Computed values

Within SevenNet-l3i5 (machine-learned potential), PdPtH6 in R-3 (+0.8% biaxial strain in the (10-10) plane) is found to have a volume of 8.7 Å³/atom. Within r2SCAN+rVV10, TiSnTe4 in P3m1 (+0.75% biaxial strain in the (0001) plane) is found to have a density of electronic states g(E) within roughly 0.2 eV on either side of the Fermi level of 0.433 states/eV per atom, an energy difference ΔE with respect to the unstrained lattice of 0.660 meV per atom and an average in-plane stress (tensile positive) of 0.557 GPa. AgScSSe in R-3m was studied in MACE-MPA-0 (machine-learned potential), where its volume equals 21.5 Å³/atom. Within HSE03, L12 Rh3Zr (biaxially strained by +3.6% in the (111) plane, cell otherwise fixed) is found to have a computed E_gap of 0.00 eV.